DFT results

[r2SCAN+rVV10] freestanding rutile-type SnO2 (P42/mnm) nanosheet with (101) faces and a thickness of 6 cation layers, with 1 × (O replaced by 2 F) on each face per 27 Å² cell (remark: the same calculation in HSE06 missed its lab check; the k-mesh can miss a band edge): ionisation energy from the bulk band edge (mean of both faces) = 9.11 eV
[r2SCAN+rVV10] t-HfO2 (112) slab in vacuum (P42/nmc, 8 cation layers), indexed on a 3.6 × 3.6 × 5.2 Å cell, with 4 H2O taken up on each face per 36 Å² cell (remark: the same calculation in HSE06 missed its lab check; it may have no barrier to the lower form; some molecules are loosely bound and turn easily; sensitive to the arrangement of H; only metastable; the k-mesh can miss a band edge): ionisation energy from the bulk band edge (mean of both faces) = 6.30 eV
[HSE06 on r2SCAN+rVV10 geometries] unsupported 6-cation-layer ZrO2 (100) slab cleaved from the monoclinic P21/c phase, with 1 HF taken up on each face per 28 Å² cell (remark: this method missed its lab check; sensitive to the arrangement of H; the k-mesh can miss a band edge): ionisation energy from the bulk band edge (mean of both faces) = 9.02 eV
[r2SCAN+rVV10] a free-standing (010) film of 5 cation layers cut from β (C2/m) Ga2O3, indexed on a 12.2 × 3.0 × 5.8 Å cell, bare (remark: not checked against measurements; it may have no barrier to the lower form; only metastable; the k-mesh can miss a band edge): IE (higher-E_vac face) = 7.12 eV, IE (lower-E_vac face) = 6.36 eV, electron affinity χ on the side with the higher vacuum level = 5.30 eV, electron affinity χ at the face with the lower vacuum level = 4.53 eV, computed Eg (counting any surface states) = 1.8 eV
[r2SCAN+rVV10] anatase TiO2 (001) (bulk I41/amd, free-standing slab, 10 cation layers), bare (remark: the same calculation in HSE06 missed its lab check; the k-mesh can miss a band edge): ionisation energy from the bulk band edge (mean of both faces) = 7.22 eV
[r2SCAN+rVV10] free-standing θ-Al2O3(100) slab (C2/m) with 6 cation layers, indexed on a 11.8 × 2.9 × 5.6 Å cell, 2×1 cell, with 1 × (O replaced by 2 F) on each face per 33 Å² cell (remark: not checked against measurements; the k-mesh can miss a band edge): ionisation potential averaged over the two faces = 9.32 eV, mean electron affinity of the two faces = 4.01 eV, computed Eg (counting any surface states) = 5.3 eV
[r2SCAN+rVV10] (210)-cut slab of B1-MgO (Fm-3m) with 16 cationic layers and vacuum on both sides, 2×1 cell, with 2 H2O taken up on each face per 39 Å² cell (remark: the same calculation in HSE06 missed its lab check; sensitive to the arrangement of H; the k-mesh can miss a band edge): ionisation energy from the bulk band edge (mean of both faces) = 5.08 eV
[r2SCAN+rVV10] t-HfO2 (101) slab in vacuum (P42/nmc, 6 cation layers), indexed on a 3.6 × 3.6 × 5.2 Å cell, bare, doped with 1 Ti for Hf per 45 Å² cell, dopants in the outermost cation layer (remark: not checked against measurements; includes the doped film's leaving its phase; the k-mesh can miss a band edge): E_vac − E_VBM at the surface closest to the dopants = 7.28 eV, IE (face away from the dopants) = 4.87 eV, electron affinity (EA) at the face closest to the dopants = 4.58 eV, electron affinity χ on the far side of the film = 2.17 eV, computed Eg (counting any surface states) = 2.7 eV
[r2SCAN+rVV10] freestanding Hf0.5Zr0.5O2 membrane with (011) faces and 8 cation layers, derived from the polar oIII polymorph (Pca2_1), polar axis c, Hf and Zr in alternate planes, with 1 × (OH⁻ added on the positive face and H⁺ added on the negative face) per 37 Å² cell (remark: the same calculation in HSE06 missed its lab check; sensitive to the arrangement of H; the k-mesh can miss a band edge): ionization energy from the bulk VBM at the positive polar surface = 7.39 eV, E_vac − E_VBM(bulk) at the negative polar surface = 6.15 eV
[one-shot HSE06 on r2SCAN+rVV10 orbitals and geometries] a free-standing (10-10) film of 6 cation layers cut from wurtzite (P63mc) GaN, 2×1 cell, with 1 H2O taken up on each face per 33 Å² cell (remark: this method missed its lab check; sensitive to the arrangement of H; the k-mesh can miss a band edge): ionisation energy from the bulk band edge (mean of both faces) = 5.07 eV
[HSE06 on r2SCAN+rVV10 geometries] free-standing (0001) film of 5 cation layers cut from layered hexagonal (P63/mmc) ZnO, indexed on a 3.4 × 3.4 × 4.4 Å cell, bare (remark: this method missed its lab check; the k-mesh can miss a band edge): ionisation energy from the bulk band edge (mean of both faces) = 6.36 eV
[one-shot HSE06 on r2SCAN+rVV10 orbitals and geometries] free-standing wurtzite (P6_3mc) AlN(10-10) slab with 6 cation layers, 2×1 cell, with 3 HF taken up on each face per 31 Å² cell (remark: this method missed its lab check; some molecules are loosely bound and turn easily; sensitive to the arrangement of H; the k-mesh can miss a band edge): ionisation energy from the bulk band edge (mean of both faces) = 9.07 eV
[HSE06 on r2SCAN+rVV10 geometries] free-standing (10-10) film of 2 cation layers cut from hexagonal (P-3m1) La2O3, indexed on a 3.9 × 3.9 × 6.1 Å cell, bare (remark: not checked against measurements; it may have no barrier to the lower form; only metastable; the k-mesh can miss a band edge): ionisation potential averaged over the two faces = 5.98 eV, mean electron affinity of the two faces = 1.91 eV, computed Eg (counting any surface states) = 4.1 eV